First-principles data

compound, system, method, remark, result
gaseous GeMe(NH2), name: amido(methyl)germanium, binary-encounter-Bethe (BEB) theory on G0W0 levels//ωB97X-D3(BJ), not checked against measurements, total ionisation cross section σ_ion for 10 eV electrons 0.343 Å²; total ionisation cross section σ_ion for 12 eV electrons 1.05 Å²; total ionisation cross section σ_ion for 15 eV electrons 2.37 Å²; total ionisation cross section σ_ion for 20 eV electrons 4.69 Å²; total ionisation cross section σ_ion for 30 eV electrons 7.76 Å²; total ionisation cross section σ_ion for 50 eV electrons 9.90 Å²
gaseous NiCl2(tmeda), name: dichloro(tetramethylethylenediamine)nickel, binary-encounter-Bethe (BEB) theory on Hartree-Fock orbitals with an ωB97M-V threshold, not checked against measurements, total ionisation cross section σ_ion for 10 eV electrons 0.202 Å²; total ionisation cross section σ_ion for 12 eV electrons 1.11 Å²; total ionisation cross section σ_ion for 15 eV electrons 3.67 Å²; total ionisation cross section σ_ion for 20 eV electrons 9.24 Å²; total ionisation cross section σ_ion for 30 eV electrons 17.9 Å²; total ionisation cross section σ_ion for 50 eV electrons 25.7 Å²
gaseous NiH2, name: nickel dihydride, binary-encounter-Bethe (BEB) theory on G0W0 levels//ωB97X-D3(BJ), not checked against measurements; a ground state's spin is unsure, total ionisation cross section σ_ion for 10 eV electrons 0.0108 Å²; total ionisation cross section σ_ion for 12 eV electrons 0.221 Å²; total ionisation cross section σ_ion for 15 eV electrons 0.794 Å²; total ionisation cross section σ_ion for 20 eV electrons 1.72 Å²; total ionisation cross section σ_ion for 30 eV electrons 2.91 Å²; total ionisation cross section σ_ion for 50 eV electrons 3.96 Å²
gaseous GeEt4, name: tetraethylgermane, binary-encounter-Bethe (BEB) theory on G0W0 levels//ωB97X-D3(BJ), not checked against measurements, total ionisation cross section σ_ion for 10 eV electrons 0.124 Å²; total ionisation cross section σ_ion for 12 eV electrons 1.03 Å²; total ionisation cross section σ_ion for 15 eV electrons 4.01 Å²; total ionisation cross section σ_ion for 20 eV electrons 10.7 Å²; total ionisation cross section σ_ion for 30 eV electrons 20.3 Å²; total ionisation cross section σ_ion for 50 eV electrons 27.5 Å²
gaseous RuF(CO)3, name: tricarbonylfluororuthenium, binary-encounter-Bethe (BEB) theory on G0W0 levels//ωB97X-D3(BJ), not checked against measurements, total ionisation cross section σ_ion for 10 eV electrons 0.0766 Å²; total ionisation cross section σ_ion for 12 eV electrons 0.658 Å²; total ionisation cross section σ_ion for 15 eV electrons 1.85 Å²; total ionisation cross section σ_ion for 20 eV electrons 4.51 Å²; total ionisation cross section σ_ion for 30 eV electrons 9.31 Å²; total ionisation cross section σ_ion for 50 eV electrons 13.8 Å²
gaseous CrBr, name: chromium monobromide, binary-encounter-Bethe (BEB) theory on G0W0 levels//ωB97X-D3(BJ), not checked against measurements, total ionisation cross section σ_ion for 10 eV electrons 0.363 Å²; total ionisation cross section σ_ion for 12 eV electrons 1.50 Å²; total ionisation cross section σ_ion for 15 eV electrons 3.18 Å²; total ionisation cross section σ_ion for 20 eV electrons 5.22 Å²; total ionisation cross section σ_ion for 30 eV electrons 7.58 Å²; total ionisation cross section σ_ion for 50 eV electrons 9.17 Å²
gaseous GeMe2F, name: fluorodimethylgermanium, binary-encounter-Bethe (BEB) theory on G0W0 levels//ωB97X-D3(BJ), not checked against measurements, total ionisation cross section σ_ion for 10 eV electrons 0.187 Å²; total ionisation cross section σ_ion for 12 eV electrons 0.500 Å²; total ionisation cross section σ_ion for 15 eV electrons 1.26 Å²; total ionisation cross section σ_ion for 20 eV electrons 3.68 Å²; total ionisation cross section σ_ion for 30 eV electrons 7.18 Å²; total ionisation cross section σ_ion for 50 eV electrons 10.1 Å²
gaseous PtBr4, name: platinum tetrabromide, binary-encounter-Bethe (BEB) theory on Hartree-Fock orbitals with an ωB97M-V threshold, not checked against measurements; a ground state's spin is unsure, total ionisation cross section σ_ion for 10 eV electrons 0.0338 Å²; total ionisation cross section σ_ion for 12 eV electrons 0.566 Å²; total ionisation cross section σ_ion for 15 eV electrons 3.33 Å²